Computed values

tetragonal Fe₄Pd₆ZnAg (I4/mmm) / DFT-LDA (remark: doubtful: it includes the strain energy of another functional's geometry) / energy of mixing from Fe2Pd3Zn and Fe2Pd3Ag in the P4/mmm structure 4.279 meV/atom